Computed values

When n-type conduction in Cu2SiO3 (space group Imm2) is calculated with r²SCAN + spin-orbit coupling (remark: The undoped crystal's own electrons and holes change the coefficient by 10 μV/K or more up to 10¹⁸ per cm³ at 900 K, and the second set's often at heavier doping and lower temperature too. Those values hang on the gap, and on giving electrons and holes the same relaxation time. r2SCAN usually makes a gap too narrow. HSE06 gives these bands a gap of 2.34 eV), the highest power factor over relaxation time (300 K) is 3.3 ×10¹⁰ W/(m K² s), the highest power factor over relaxation time (600 K) is 9.0 ×10¹⁰ W/(m K² s) and the highest power factor over relaxation time (900 K) is 16 ×10¹⁰ W/(m K² s). We ran r²SCAN + spin-orbit coupling on positive charge carriers (holes) in BaZnAs2O7 (space group P21/c) (remark: The holes are so heavy that they may hop rather than move in bands, which the calculation assumes) and found that its highest power factor over relaxation time (300 K) is 4.0 ×10¹⁰ W/(m K² s), its highest power factor over relaxation time (600 K) is 4.5 ×10¹⁰ W/(m K² s) and its highest power factor over relaxation time (900 K) is 4.5 ×10¹⁰ W/(m K² s). When electrons in chalcopyrite CuGaTe2 (space group I-42d) is calculated with HSE06 + spin-orbit coupling, the highest power factor over relaxation time (with a coefficient of at least 100 microvolt per K, 300 K) is 8.2 ×10¹⁰ W/(m K² s) and the highest power factor over relaxation time (with a coefficient of at least 100 microvolt per K, 600 K) is 42 ×10¹⁰ W/(m K² s). We ran HSE06 + spin-orbit coupling on positive charge carriers (holes) in Ag2ZnSiO4 (space group I-4) and found that its highest power factor over relaxation time (300 K) is 27 ×10¹⁰ W/(m K² s), its highest power factor over relaxation time (600 K) is 37 ×10¹⁰ W/(m K² s) and its highest power factor over relaxation time (900 K) is 39 ×10¹⁰ W/(m K² s). We ran HSE06 + spin-orbit coupling on holes in A-type Y2O3 (space group P-3m1) and found that its highest power factor over relaxation time (300 K) is 13 ×10¹⁰ W/(m K² s), its highest power factor over relaxation time (600 K) is 38 ×10¹⁰ W/(m K² s) and its highest power factor over relaxation time (900 K) is 60 ×10¹⁰ W/(m K² s). When positive charge carriers (holes) in TlNbOBr4 (space group C2) is calculated with HSE06 + spin-orbit coupling, the highest power factor over relaxation time (with a coefficient of at least 100 microvolt per K, 600 K) is 15 ×10¹⁰ W/(m K² s). We ran HSE06 + spin-orbit coupling on positive charge carriers (holes) in BaAgSb (space group P63/mmc) and found that its highest power factor over relaxation time (with a coefficient of at least 100 microvolt per K, 300 K) is 1.7 ×10¹⁰ W/(m K² s), its highest power factor over relaxation time (with a coefficient of at least 100 microvolt per K, 600 K) is 5.1 ×10¹⁰ W/(m K² s) and its highest power factor over relaxation time (with a coefficient of at least 100 microvolt per K, 900 K) is 14 ×10¹⁰ W/(m K² s). We ran HSE06 + spin-orbit coupling on electrons in α-Zr2O(PO4)2 (space group C2/m) and found that its highest power factor over relaxation time (300 K) is 10 ×10¹⁰ W/(m K² s), its highest power factor over relaxation time (600 K) is 14 ×10¹⁰ W/(m K² s) and its highest power factor over relaxation time (900 K) is 17 ×10¹⁰ W/(m K² s). We ran HSE06 + spin-orbit coupling on electrons in BaSr2MgSi2O8 (space group P-3m1) and found that its highest power factor over relaxation time (with a coefficient of at least 100 microvolt per K, 900 K) is 15 ×10¹⁰ W/(m K² s). We ran HSE06 + spin-orbit coupling on n-type conduction in CaSn2O4 (space group Imma) and found that its highest power factor over relaxation time (300 K) is 12 ×10¹⁰ W/(m K² s), its highest power factor over relaxation time (600 K) is 30 ×10¹⁰ W/(m K² s) and its highest power factor over relaxation time (900 K) is 47 ×10¹⁰ W/(m K² s). We ran HSE06 + spin-orbit coupling on positive charge carriers (holes) in YAl3N4 (space group Cm) and found that its highest power factor over relaxation time (300 K) is 11 ×10¹⁰ W/(m K² s), its highest power factor over relaxation time (600 K) is 19 ×10¹⁰ W/(m K² s) and its highest power factor over relaxation time (900 K) is 26 ×10¹⁰ W/(m K² s). When positive charge carriers (holes) in BaSrCaWO6 (space group P-1) is calculated with r²SCAN + spin-orbit coupling (remark: The holes are so heavy that they may hop rather than move in bands, which the calculation assumes), the highest power factor over relaxation time (300 K) is 16 ×10¹⁰ W/(m K² s), the highest power factor over relaxation time (600 K) is 17 ×10¹⁰ W/(m K² s) and the highest power factor over relaxation time (900 K) is 18 ×10¹⁰ W/(m K² s). We ran r²SCAN + spin-orbit coupling on electrons in CdSnAsP (space group R3m) (remark: The undoped crystal's own electrons and holes change the coefficient by 10 μV/K or more up to 10¹⁹ per cm³ at 300 K, up to 10²⁰ at 600 K and up to 10²⁰ at 900 K, and the second set's often at heavier doping and lower temperature too. Those values hang on the overlap, and on giving electrons and holes the same relaxation time. r2SCAN can close a real gap. HSE06 gives these bands a gap of 0.05 eV) and found that its highest power factor over relaxation time (with a coefficient of at least 100 microvolt per K, 600 K) is 21 ×10¹⁰ W/(m K² s) and its highest power factor over relaxation time (with a coefficient of at least 100 microvolt per K, 900 K) is 53 ×10¹⁰ W/(m K² s). We ran HSE06 + spin-orbit coupling on n-type conduction in gurimite (barium orthovanadate) and found that its highest power factor over relaxation time (300 K) is 15 ×10¹⁰ W/(m K² s), its highest power factor over relaxation time (600 K) is 22 ×10¹⁰ W/(m K² s) and its highest power factor over relaxation time (900 K) is 22 ×10¹⁰ W/(m K² s). We ran HSE06 + spin-orbit coupling on holes in Na2Sn(C2O4)2 (space group C2/c) and found that its highest power factor over relaxation time (300 K) is 14 ×10¹⁰ W/(m K² s), its highest power factor over relaxation time (600 K) is 16 ×10¹⁰ W/(m K² s) and its highest power factor over relaxation time (900 K) is 14 ×10¹⁰ W/(m K² s). When positive charge carriers (holes) in SrMg2BiSb (space group P3m1) is calculated with r²SCAN + spin-orbit coupling (remark: The undoped crystal's own electrons and holes change the coefficient by 10 μV/K or more up to 10¹⁸ per cm³ at 900 K, and the second set's often at heavier doping and lower temperature too. Those values hang on the gap, and on giving electrons and holes the same relaxation time. r2SCAN usually makes a gap too narrow. HSE06 gives these bands a gap of 0.86 eV), the highest power factor over relaxation time (300 K) is 3.9 ×10¹⁰ W/(m K² s), the highest power factor over relaxation time (600 K) is 12 ×10¹⁰ W/(m K² s) and the highest power factor over relaxation time (900 K) is 21 ×10¹⁰ W/(m K² s).